First-principles data

crystal & symmetry & functional & result \\
\hline
Rb$_2$Hg$_2$PtBr$_8$ & #12 & r²SCAN+rVV10 & ⟨q$_{Bader}$⟩(Rb) 0.86 e; ⟨q$_{Bader}$⟩(Hg) 0.72 e; ⟨q$_{Bader}$⟩(Pt) 0.32 e; ⟨q$_{Bader}$⟩(Br) -0.43 e \\
Mg$_2$InGa$_8$ & #123 & r²SCAN & ⟨q$_{Bader}$⟩(Mg) 1.58 e; ⟨q$_{Bader}$⟩(In) 0.25 e; ⟨q$_{Bader}$⟩(Ga) -0.43 e \\